First-principles data

We ran r2SCAN on Ni2GaAl [P63/mmc] and found that its E$_{form}$ is -0.5 eV/atom.
When IrO2 [P42/mnm] (-2% uniaxial strain along [110]) is calculated with SCAN, the DOS within ~0.2 eV of E$_F$ is 0.461 states/eV per atom.
When Cd$_4$S$_2$SeTe [R3m] is calculated with r2SCAN (remark: without LO-TO splitting), the highest optical phonon frequency at Γ is 287 cm^-1.
We ran r2SCAN on LaIn2BiTe4 [P2/m] (+2.4% biaxial strain in the (001) plane) and found that its lowest Γ-point phonon frequency excluding acoustic modes (imaginary reported as negative) is -25.90 cm^-1.